Task: estimate the a tunnelling model on HSE06 + SOC result for substitutional As on Si site 8 (3 Ti, 1 Ge and 1 Si neighbors) in the amorphous Ti$_{0.50}$(Si,Ge)0.50 contact layer on Si$_{0.5}$Ge$_{0.5}$ (sample 7).
Answer: log10 of the specific contact resistance in Ω cm² -8.89

Q: What does PET-MAD (a learned potential, grain ang: 18, relaxed ang: 12) give for the iridium Σ5(210) boundary with an interstitial silicon impurity at site #1?
A: The grain boundary segregation energy per defect is -1.09 eV, the boundary energy γ is 0.369 J/m² and the excess volume is 0.874 Å.